Calculated properties

At the MS2 level, a Ga dopant on a Hg site (GaHg) in a sheet of HgSO4 (1 in 4) (remark: doubtful: it includes the strain energy of another functional's geometry) shows a substitution energy of -2.07 eV.
At the DFT-PBE level, Se substituting for As (next to 1 B) in Al2BAs3 in P3m1 (1 in 12) shows a substitution energy of 0.36 eV.
According to PET-OMat-S (machine-learned potential), a Bi dopant on a Cu site (BiCu) in CuSn3O4 in P4mm (1 in 4) (remark: doubtful: it includes the strain energy of another functional's geometry) has a substitution energy of -1.40 eV.
According to DFT (LDA), a Fe dopant on a Ni site (FeNi) (site 1 of 2) in CoNi3Si8 in Pmmm (1 in 6) (remark: doubtful: it includes the strain energy of another functional's geometry) has a substitution energy of -0.46 eV.
At the DFT (LDA) level, Te substituting for P in Ga3NPAs in P3m1 (1 in 4) shows a substitution energy of 1.12 eV.
According to PET-OMat-S (machine-learned potential), Se substituting for S in HfSTe in P-6m2 (1 in 8) (remark: doubtful: it includes the strain energy of another functional's geometry) has a substitution energy of 0.18 eV.
According to DFT (LDA), Cl substituting for S (site 5 of 6) in HfNbSnS6 in P3m1 (1 in 24) (remark: doubtful: it includes the strain energy of another functional's geometry) has a substitution energy of -0.74 eV.
According to revPBE, a P dopant on a N site (PN) in w-BN (1 in 24) (remark: doubtful: it includes the strain energy of another functional's geometry) has a substitution energy of 6.50 eV.